Simulation summary

Calculations on the reaction F* + Hf(NMe2)4 → NMe2* + HfF(NMe2)3 (Hf(NMe2)4 = tetrakis(dimethylamido)hafnium) on (111)-oriented TiN terminated by a full monolayer of fluorine instead of the next plane of nitrogen (0.93 nm² supercell) with RPBE//r2SCAN+rVV10 (remark: r2SCAN+rVV10 missed its lab check on barriers; crowded by its periodic images; the saddle may be that of another motion) yield a transition-state energy relative to the adsorbed state of 2.61 eV and an apparent activation energy relative to the separated reactants of 3.42 eV.
Calculations on the reaction Ru(dmbd)(CO)2* + H2 → Ru(dmbd)(CO)2(H2) (which leaves the surface) on amorphous HfO$_{2}$ surface with OH groups at a density of 6.7 nm⁻², following the adsorption step Ru(DMBD)(CO)$_{3}$ → Ru(DMBD)(CO)$_{2}$* + CO (1.19 nm² supercell) with optB88-vdW//r2SCAN+rVV10 (remark: not checked against measurements; one patch of a glass that a learned potential made; the precursor's own reaction is doubtful) yield a transition-state energy relative to the adsorbed state of 0.65 eV, a ΔE, separated reactants → adsorbed products of 0.09 eV and a reaction energy for desorption of the gaseous product of 0.91 eV.